crystal  case  functional  remark  max. H depth relative to the highest host atom (positive below, negative above) [Å]  projectile–Al d_min over the whole run [Å]  projectile–O d_min over the whole run [Å]  maximum E_recoil over all Al atoms of the slab [eV]  maximum E_recoil over all O atoms of the slab [eV]
bare amorphous Al2O3  one impact of a neutral 25 eV H atom, incident along the normal, aimed at a point 0.1 Å from the highest Al atom, on a line that passes 0.10 Å from Al 0.5 Å below the top and 1.69 Å from O at the top, slab at 0 K  r2SCAN molecular dynamics  one trajectory, not a mean; a learned potential made the glass  -0.17  0.69  1.71  3.00  0.44